## indium gallium oxide (amorphous, 1 In per 1 Ga), In atom (bonded to 5 O; 3.75 Å from the defect) at an O vacancy (charge 0; the missing O was bonded to 2 In and 2 Ga; nearest metals Ga at 1.3 Å, In at 1.9 Å, In at 2.2 Å, Ga at 2.6 Å and Ga at 3.6 Å)
HSE06 on r2SCAN geometries results
remark: such values missed their lab check, which had only other elements; a learned potential made the glass
¹¹⁵In quadrupole coupling C_Q (eQV_zz/h): 381 MHz

## hydroxylated (101) face of α-cristobalite SiO2 with 4.9 OH nm⁻² present as single silanols, band of the symmetric C-H stretch of CH3 bonded to Al (2 modes per cell) at the reacting site after the step Hf-O-H* + AlMe3 → Hf-O-AlMe2* + CH4 (earlier: HfCl4 binds at O-H and loses Cl as HCl, then H2O replaces the grafted group's Cl with OH, releasing HCl (three times)), supercell cross-section 1.6 nm²
r2SCAN+rVV10 results
remark: such values missed their lab check in r2SCAN+rVV10; the product may have lower forms
intensity-weighted ⟨ν̃_harm⟩: 2987 cm^-1
band position with Morse anharmonic correction: 2858 cm^-1
harmonic wavenumber ν̃ of the deuterated analogue (D instead of H): 2144 cm^-1

## HZO in Pc, No. 7, silver incorporated on the hafnium sublattice (Ag_Hf), polar orthorhombic phase, Hf and Zr in alternate (001) planes, charge +1, spin 1, about C1 symmetry, nucleus: O with 2 Hf at 2.13 to 2.30 Å, 2 Zr at 2.15 to 2.30 Å and 1 O at 2.35 Å, 2.35 Å from the atom with the most spin
DD-PBE0 on HSE06 geometries results
remark: a lower, rearranged state exists
isotropic part of the ¹⁷O hyperfine tensor: -13.3 MHz
electron–nuclear dipolar coupling constant T for ¹⁷O (A∥ = A_iso + 2T): -11.6 MHz
¹⁷O quadrupolar coupling constant CQ: 2.02 MHz
spin density integrated over the atom's Voronoi cell: 0.136 electrons

## molybdenum mononitride in Pnma, No. 62, sulfur trapped by the nitrogen vacancy, S coordinated by 6 Mo and 6 N, vacancy formation energy included, S from H2S releasing H2, removed N referenced to elemental N
RPBE on rescaled r2SCAN geometries results
remark: not checked against measurements; the defect's cell may have distorted, which slightly raises its energy
heat of solution without zero-point correction: 2.02 eV
solution energy including r2SCAN zero-point energy: 1.97 eV

## the reaction Co(acac)2* → Co(CH3C(O)CHC(CH2)O)(acac)* + H* on Si-terminated CoSi2(111) precovered with 5.4 Cl per nm², 1.49 nm² cell, acac: acetylacetonate
RPBE//rev-vdW-DF2 results
remark: it binds differently on the clean surface
ΔΔE_TS (covered − clean, each vs. gas phase): 0.28 eV

## O vacancy close to the o-HfO2(100)/a-Al2O3 heterointerface, 0.1 Å deep in the a-Al2O3 layer measured from interface 2, bonded to 2 Al and 2 Hf
HISS results
remark: one site in one model; a metastable level in HSE06; the same calculation in HSE06 missed its lab check
Fermi energy, from the orthorhombic HfO2 VBM, at which charge states +1 and 0 are equally stable: 4.82 eV

## ditungsten nitride in I41/amd, No. 141, self-supporting film (orientation (101), thickness 0.38 nm), 6 atomic layers thick, W termination on both surfaces, each cut 0.94 Å above the underlying N/W plane, T = 300 K, I ∥ [1-1-1]
PBEsol + non-self-consistent spin-orbit coupling on rescaled r2SCAN geometries results
remark: not checked against measurements
ballistic electrical conductance per unit transverse length: 5.01 G₀/nm
ballistic conductance per unit cross-sectional area: 1.03 ×10¹⁵ S/m²
(G_bal/A)/(G_bal/A)_bulk: 1.28
σ/σ_bulk (same constant τ): 0.927

## otherwise H-terminated Si(001)-2×1, band of the Si-H stretch of SiH3 bonded to C (2 modes per cell) at the reacting site after the step Si2H6(g) → SiH3* + SiH3* (at the two atoms of one dimer (bare Si and bare C)), supercell cross-section 2.4 nm²
r2SCAN+rVV10 results
remark: the product may have lower forms
intensity-weighted ⟨ν̃_harm⟩: 2196 cm^-1
band position with Morse anharmonic correction: 2119 cm^-1
harmonic wavenumber ν̃ of the deuterated analogue (D instead of H): 1572 cm^-1

## a-Zn2SiO4, reaction Zn-O + H2 → Zn-H + H-O of one molecule with one Zn-O bond, one typical bond of length 2.07 Å, attacked Zn linked to 5 O, leaving O linked to 1 Si and 3 Zn making 96°, 117° and 121° with the bond, molecule in place, unreacted
r2SCAN+rVV10 results
remark: a learned potential made the glass
internuclear distance r between the attacked zinc and the leaving oxygen: 2.18 Å
internuclear distance r between the target zinc and the molecule's hydrogen atom that attacks it: 2.27 Å
interatomic distance between the reacting molecule's attacking H and the migrating H: 0.76 Å
leaving O–transferred H separation: 2.05 Å

## H2O* + F* → HF* + OH* on Al/Cu-terminated θ-CuAl2(101)
RPBE//rev-vdW-DF2 results
remark: not checked against measurements
reaction energy with each species adsorbed separately: 0.65 eV

## an O vacancy with added S near the interface of amorphous HfO2 on amorphous In2O3, 0.0 Å into the amorphous HfO2 from interface 1
TASK results
remark: one site in one model; the glass itself may hold the carrier; the defect moves or rebonds away from this site; includes a wider rearrangement of the stack; an unsure charge correction; its depth differs with its charge; the same calculation in HSE06 missed its lab check
Et − Ev (+6/+4), a-In2O3: 0.79 eV
Et − Ev (+4/0), a-In2O3: 1.12 eV

## hexagonal La2O3 in P-3m1, Sc on La's site next to a vacancy of La, in the lowest form on its migration path
r2SCAN results
remark: a rival form or path lies close; an unsure charge correction; not checked against measurements
relaxation volume at charge -3, Fermi level at the top of the valence band: 0.4 Å3
relaxation volume ΔV_rel of the -3 charge state, Fermi energy at the conduction band edge: -0.5 Å3

## one Zr atom on a substrate-free 1T-PtS2 single layer with an isolated S vacancy in the upper atomic plane of S
HSE06+rVV10 on r2SCAN+rVV10 geometries results
remark: the same calculation in r2SCAN+rVV10 missed its lab check; at its deepest site the atom has taken the place of one Pt, which it pushed off; a lower state that displaces an atom of the sheet isn't counted
binding strength at the deepest site, measured from the isolated atom (positive if bound): 7.95 eV
ΔE at the most stable site, relative to an adatom on the defect-free sheet: -2.09 eV

## tetragonal strontium titanate in I4/mcm, No. 140, osmium incorporated on the titanium sublattice (Os_Ti), charge +1, spin 3/2, about C1 symmetry, nucleus: O with 1 Os at 1.93 Å, 1 Ti at 2.06 Å and 2 Sr at 2.73 to 2.75 Å, 1.93 Å from the atom with the most spin
HSE06 results
remark: some of the distortion may be the host's own
smallest-magnitude principal value of the ¹⁷O hyperfine tensor: 5.98 MHz
¹⁷O A-tensor eigenvalue of intermediate magnitude: -7.45 MHz
oxygen-17 hyperfine interaction tensor eigenvalue farthest from zero: -8.38 MHz
core correction A1c to the ¹⁷O Fermi-contact hyperfine coupling: 6.68 MHz

## amorphous InGaZnO4 with 6.9 OH per nm², band of the scissor of SiH2 bonded to N and O (mixed with the C-C stretch of CH3 bonded to C; one mode per cell) at the reacting site before the step O-H* + O-SiH2(NEt2)* → (O)2SiH2* + HNEt2 (earlier: SiH2(NEt2)2 binds at O-H and loses NEt2 as HNEt2), 1.2 nm² cell
rev-vdW-DF2 results
remark: such values missed their lab check in r2SCAN+rVV10; one small patch, and a learned potential made the glass
harmonic frequency: 889 cm^-1

## wurtzite gallium nitride in P63mc, No. 186, tin-hydrogen pair (Sn_Ga–H_i), M_tot = 1 μ_B at q = +1, M_tot = 0 μ_B at q = 0, metastable state at q = +1
HISS + one-dimensional multiphonon theory with HSE06 coupling results
remark: one charge is never the lowest (negative U); other routes probably dominate; such values missed their lab check badly, and real capture can be far faster
direct NMP electron capture cross section, 300 K, charge state +1: 2.8e-16 cm²

## 4H-silicon carbide in P63mc, No. 186, boron-vacancy pair (B_C–V_C), both defects at cubic (k) sites of the C sublattice, net magnetic moment 1 μB when the charge is 0 and 0 μB when it is -1
r2SCAN results
mass-weighted atomic displacement between the relaxed 0 and -1 charge states: 1.85 amu^½ Å
ΔR_max between charge states 0 and -1: 0.16 Å

## bare Al(111) substrate, ordered monolayer of the thiol C12H23F3S (R-SH → RS* + ½ H2, R = 12,12,12-trifluorododecyl), coverage 4.15 molecules nm⁻², 2 per surface cell
r2SCAN+rVV10 on rev-vdW-DF2 geometries results
remark: this kind of calculation missed its lab check; such changes were mostly too negative; a thicker slab binds a little more weakly
work function difference (coated minus uncoated): 0.82 eV

## monoclinic hafnium oxide in P21/c, No. 14, tungsten-hydrogen pair (W_Hf–H_i), charge +1, spin 1, about C1 symmetry, nucleus: W with 7 O at 2.01 to 2.19 Å, part of the defect and with the most spin
DD-PBE0 on HSE06 geometries results
spin density integrated over the atom's Voronoi cell: 1.518 electrons

## CH2CHC + O → CHCHC + OH reaction with all species adsorbed on Pt(111)
rev-vdW-DF2 results
remark: not checked against measurements
reaction energy with each species adsorbed separately: 0.40 eV

## reactant complex of the gas-phase ligand exchange SiH2Cl2 + Si(CH3)3(N(CH3)2) → SiHCl2N(CH3)2 + SiH(CH3)3, in the singlet electronic state
ωB97X-D3(BJ) results
separation of the silicon and hydrogen atoms between which the reaction forms a bond: 3.26 Å
Mayer bond order of the Si–H bond formed in the reaction: 0.00

## aqueous [VO(C6H5O7)(OH)(H2O)]⁻, distorted octahedral, singlet, ligand bound by 1 alcohol O and 2 carboxyl O, protonated at carboxyl O; ligand, in any protonation state: citrate
ωB97M-V/SMD//B3LYP-D4 with no outer waters results
HOMO level: -9.996 eV
orbital energy of the possibly diffuse LUMO: -0.725 eV
implicit solvation energy: -268.2 kJ mol⁻¹
total dipole moment (COM origin): 9.20 D

## Al diffusion along the coincidence interface of Ru(0001) with Si-terminated 3C-SiC(111), 4:3 coincidence cell, rotation angle 30°, SiC strained by 1.4% and 1.4%
RPBE results
remark: the same calculation in r2SCAN missed its lab check; an idealized interface
Q ∥ [2-1-10] (incl. any defect formation): 3.54 eV
Q ∥ [01-10] (incl. any defect formation): 3.54 eV

## Al(CH3)3(ads) → Al(CH3)2(ads) + CH3(ads) on the Al-terminated (110) surface of Al3Ta at a CH3O precoverage of 8.6 nm⁻², cell cross-section 1.4 nm^2
rev-vdW-DF2 results
remark: this method missed its lab check on clean surfaces' barriers; the layer has a lower arrangement that the search missed; the saddle has no imaginary mode on a rigid slab; the surface itself rearranges; the layer rearranges into a higher form than its reference, and a lower one may exist; getting through the layer probably has a higher barrier
Ea,app (from the gas-phase reactant): 1.60 eV